Simulation summary

According to LDA, BiSbSTe2 (space group R3m, rhombohedral) ((0001) plane strained biaxially by -1.2%) has a computed band-gap energy of 0.55 eV.
At the SCAN level, CuNb (space group P-6m2, hexagonal) shows a computed band-gap energy of 0.00 eV.
At the AM05 level, NbVN2 (space group P3m1) (-0.5% biaxial strain in the (0001) plane) shows a computed band-gap energy of 0.00 eV.
At the PBEsol level, Cd6S5Se (space group P3m1) shows a computed band-gap energy of 0.68 eV.
As measured, Al0.5In0.5N (alloy, wurtzite, P63mc) has an optical gap of 2.56 eV (film, sputtered on sapphire, degenerate n-type 10^20-10^21 cm-3, Burstein-Moss shifted). According to PBE, AlInN2 (space group P3m1, trigonal) (cell parameters taken from GaAlN2) has a computed band-gap energy of 0.91 eV.
At the PBEsol0 level, AlFeBi2O6 (space group R3, rhombohedral) ((0001) plane strained biaxially by +2%) (remark: not the ground state) shows a computed band-gap energy of 3.82 eV.
According to PBE, ZrBa2Si2O8 (space group P4bm, tetragonal) (+3% (001) biaxial strain, out-of-plane dimension fixed) has a computed band-gap energy of 4.26 eV.
According to PBE0+D3(BJ), Al7PAs6 (space group R3m, rhombohedral) (cell parameters taken from Ga7PAs6) has a computed band-gap energy of 2.78 eV.
When LaZn (Pm-3m) is measured, the band gap is 0 eV (B2, a metal, no gap). According to r2SCAN+SOC, CsCl-type LaZn has a computed band-gap energy of 0.00 eV.
Measurements on unstrained SiC (21R, R3m) find a band gap of 2.86 eV (exciton energy gap, at 4.2 or 6 K). At the PBE level, 21R-SiC (+1.5% [0001] uniaxial strain, lateral dimensions fixed) shows a computed band-gap energy of 1.81 eV.
At the PBE level, SnGeSb4Se8 (space group Cm, monoclinic) (+0.5% strain applied along the [100] axis) shows a computed band-gap energy of 0.18 eV.
Measurements on unstrained Cs2SnBr3I3 (cubic, Fm-3m) find a band gap of 1.43 eV. According to HSE06@PBE, Cs2SnBr3I3 (space group Fmm2) (-1.2% biaxial strain in the (100) plane) has a computed band-gap energy of 1.33 eV.